DFT (r2SCAN) run on Zr3RhN [Cmcm] finished: energy of formation = -1.20 eV per atom
DFT (r2SCAN) run on Ti2SiC MAX phase finished: energy of formation = -0.86 eV per atom
r2SCANh run on Cu24TaP7Se16S16 [Cm] finished: energy of formation = -0.35 eV per atom
DFT (r2SCAN) run on K2PdS2 [Immm] finished: energy of formation = -1.08 eV per atom
r2SCAN+rVV10 run on Pb2Te3 [C2/c] finished: energy of formation = -0.31 eV per atom
r2SCAN+rVV10 run on LiInO2 [I41/amd] finished: energy of formation = -2.00 eV per atom
r2SCANh run on HoGa31O48 [P1] finished: energy of formation = -2.08 eV per atom
DFT (r2SCAN) run on Ba8Ti3Nb4O24 [P-3m1] finished: energy of formation = -3.28 eV per atom
r2SCAN+rVV10 run on Cu2ZnSiTe3S [Cm] finished: energy of formation = -0.29 eV per atom
r2SCAN+rVV10 run on CsY3O5 [Pnma] finished: energy of formation = -3.48 eV per atom
DFT (PBEsol) run on Zr2V6Sb9 [P4/nmm] finished: energy of formation = -0.33 eV per atom
DFT (r2SCAN) run on chalcopyrite-type ZnSiP2 finished: energy of formation = -0.40 eV per atom [measured: formation enthalpy = -123.9 kJ/mol]